First-principles data

[r2SCAN+rVV10] ordered Ga0.5Al1.5O3 (space group I41/amd, tetragonal): formation energy per atom = -3.06 eV/atom
[r2SCAN+rVV10] Cu2Hg2SnSe5 (space group C2): formation energy per atom = -0.29 eV/atom
[r2SCAN+rVV10] Mn3Sn (space group Pmmn, orthorhombic): formation energy per atom = -0.07 eV/atom
[r2SCAN+U] Cu2FeAlO5 (space group Cc, monoclinic): formation energy per atom = -1.69 eV/atom
[r2SCAN+U] cobalt(III) fluoride (CoF3) (space group I41/a, tetragonal): formation energy per atom = -2.10 eV/atom; vs experiment: CoF3 (R-3c): formation enthalpy -790 kJ/mol (298 K)
[r2SCAN] LuGaO (space group P42/mmc, tetragonal): formation energy per atom = -2.19 eV/atom
[r2SCAN] Zr6Si (space group C2/m, monoclinic): formation energy per atom = -0.30 eV/atom
[r2SCAN] MgInSi (space group Cmcm, orthorhombic): formation energy per atom = -0.04 eV/atom
[r2SCAN+U] In3Ga4V9O24 (space group P-3m1, trigonal): formation energy per atom = -2.31 eV/atom
[r2SCAN] RhBF6 (space group P-1, triclinic): formation energy per atom = -2.39 eV/atom
[r2SCAN+U] Cu3Ge2Os2O12 (space group Pn-3, cubic): formation energy per atom = -1.26 eV/atom
[r2SCAN] Cs4BaAu6 (space group R-3c, rhombohedral): formation energy per atom = -0.38 eV/atom
[r2SCAN+rVV10] Co3Bi (space group Pmna, orthorhombic): formation energy per atom = 0.07 eV/atom
[r2SCAN] PrCo3Cu2 (space group P6/mmm, hexagonal): formation energy per atom = -0.04 eV/atom
[r2SCAN+U] NiCr2ZrO6 (space group Pca21): formation energy per atom = -2.51 eV/atom
[r2SCAN] NaPb3PmO5 (space group P-1, triclinic): formation energy per atom = -1.83 eV/atom
[r2SCAN+U] MnFe2F8 (space group Cmmm, orthorhombic): formation energy per atom = -2.70 eV/atom
[r2SCAN] Sc2BiS (space group R-3m): formation energy per atom = -1.39 eV/atom
[r2SCAN] W4Fe2Ge (space group I4/mmm), no spin: formation energy per atom = 0.31 eV/atom
[r2SCAN+rVV10] Nb2VS9 (space group P21/m, monoclinic): formation energy per atom = -0.91 eV/atom
[r2SCAN] MoCo3Ni3 (space group P21/m, monoclinic): formation energy per atom = 0.00 eV/atom
[r2SCAN+rVV10] Al2ZrS5 (space group R3m, rhombohedral): formation energy per atom = -1.44 eV/atom
[r2SCAN] Ba3MoS6 (space group P63/mmc): formation energy per atom = -1.47 eV/atom
[r2SCAN+rVV10] molybdenum(VI) oxide (MoO3) (space group P21/c, monoclinic): formation energy per atom = -2.05 eV/atom; vs experiment: MoO3 (Pnma): formation enthalpy -754.3 kJ/mol, or -1.954 eV/atom